Crystal; Space group; Method; Remark; Result
Ti2GaSi; No. 123; r²SCAN; -; formation enthalpy -0.54 eV per atom
HoTi2Al; No. 2; r²SCAN; 4f moments left out; "maximum local magnetic moment 0.84 μ_B; volume magnetization μ0M 0.01 T; magnitude of the spin polarization at the Fermi level 3 %"